Computed values

With AM05, we obtain for intermetallic Sr3Pt (P312) a density of states within about 0.4 eV of the Fermi level of 0.613 states/eV per atom.
Calculations on neutral antisite niobium on the gallium sublattice (Nb_{Ga}) in intermetallic Nb2MoGa2 (P4/mbm) (30-atom cell) with HSE12 yield a density of states within about 0.4 eV of the Fermi level of 0.318 states/eV per atom.
With DFT-PBEsol, we obtain for Cd substituting for In in Ta3In (Pm-3n) (1 in 8) a density of states within about 0.4 eV of the Fermi level of 1.224 states/eV per atom.
With rev-vdW-DF2, we obtain for a silver substitutional on iridium (Ag_{Ir}) in intermetallic Mg4IrZn (I4/m) (1 in 10) a density of states within about 0.4 eV of the Fermi level of 0.421 states/eV per atom.
With DFT-PBEsol, we obtain for Sc4Si2C (Fmmm) a density of states within about 0.4 eV of the Fermi level of 0.297 states/eV per atom.
With v2-sregTM, we obtain for a cadmium substitutional on indium (Cd_{In}) in intermetallic ScPtPdIn (F-43m) (1 in 8) a density of states within about 0.4 eV of the Fermi level of 0.495 states/eV per atom.
With DFT-r2SCAN, we obtain for a neutral nickel monovacancy (V_{Ni}) in intermetallic Sr3NiAg (P-1) (30-atom cell) a density of states within about 0.4 eV of the Fermi level of 0.816 states/eV per atom.
With MVS, we obtain for Zr4CoPt (P4/mcc) a density of states within about 0.4 eV of the Fermi level of 1.080 states/eV per atom.
With r2SCAN+rVV10, we obtain for Ni2ZnSnPb3 (Cm) a density of states within about 0.4 eV of the Fermi level of 0.403 states/eV per atom and an energy of mixing from Ni2ZnSn4 and Ni2ZnPb4 in the R-3m structure of 1.936 meV/atom.
With BEEF-vdW, we obtain for In2GaTe2Se (C2) a density of states within about 0.4 eV of the Fermi level of 0.427 states/eV per atom.
With DFT-PBEsol, we obtain for a rhodium substitutional on cobalt (Rh_{Co}) in CaCo2SiP (I4mm) (1 in 10) a density of states within about 0.4 eV of the Fermi level of 0.609 states/eV per atom.
With r2SCAN+SOC, we obtain for titanium trialuminide (I4/mmm) a density of states within about 0.4 eV of the Fermi level of 0.356 states/eV per atom.
With HSE12s, we obtain for a lead substitutional on tin (Pb_{Sn}) (site 3 of 4) in intermetallic MgLa2Sn9 (P4/mmm) (1 in 18) a density of states within about 0.4 eV of the Fermi level of 0.431 states/eV per atom.
Calculations on Ti5V3C2N2 (Cm) with DFT-r2SCAN yield a density of states within about 0.4 eV of the Fermi level of 0.546 states/eV per atom.
With MS0, we obtain for Sc2Zr2Fe2SiGe3 (Cm) a density of states within about 0.4 eV of the Fermi level of 0.613 states/eV per atom.
Calculations on Nb3AlC2N2 (P3m1) with rMS-RPBEl yield a density of states within about 0.4 eV of the Fermi level of 0.479 states/eV per atom.